According to rev-vdW-DF2, the band of the Si-Si stretch of SiH2 bonded to Cl and Si (mixed with the motion of the slab's own bonds; one mode per cell) at the reacting site after the step SiH2Cl2(g) → SiH2Cl* + Cl* (at an adatom and the nearest rest atom (bare Si and bare Si)) on clean Si(111)-2×2 with adatoms (supercell cross-section 1.5 nm²) (remark: not checked against measurements; the product may have lower forms) has an IR intensity per cell from the dynamic dipole normal to the surface of 0.4 km/mol. At the r2SCAN+rVV10 level, the band of the symmetric C-H stretch of CH3 bonded to N (2 modes per cell) at the reacting site after the step O-H* + O-Hf(NEtMe)3* → (O)2Hf(NEtMe)2* + HNEtMe (earlier: Hf(NEtMe)4 binds at O-H and loses NEtMe as HNEtMe) on amorphous SiO2 with 4.1 OH per nm² (1.5 nm² cell) (remark: not checked against measurements; one small patch, and a learned potential made the glass; the product may have lower forms) shows an IR intensity per cell from the dynamic dipole normal to the surface of 1.9 km/mol.